Simulation summary

NRuW (space group C2/m, no. 12)
functional: r²SCAN
electronic density of states near the Fermi level (within about 0.2 eV): 0.548 states/eV per atom
directionally averaged bare plasma frequency: 4.198 eV
direction-averaged resistivity scaling figure of merit (ρ_0λ): 11.01 10⁻¹⁶ Ω m²

CdRh2Zr3 (space group Fmmm, no. 69), at the lattice parameters of Rh2CdIn3
functional: HSE06
electronic density of states near the Fermi level (within about 0.2 eV): 0.692 states/eV per atom

Ni6GeSi2 (space group P-62m)
functional: PBEsol
electronic density of states near the Fermi level (within about 0.2 eV): 0.372 states/eV per atom
Hill-averaged shear modulus G_H: 73.89 GPa
modulus of elasticity (Hill average): 198.2 GPa
elastic modulus C11: 342.1 GPa
elastic modulus C12: 172.2 GPa
elastic modulus C13: 180.4 GPa

FeMn2Ni (space group Pmm2, no. 25), external pressure of 4 GPa
functional: rev-vdW-DF2
electronic density of states near the Fermi level (within about 0.2 eV): 1.186 states/eV per atom
average electron speed at the Fermi level: 2.192 10⁵ m/s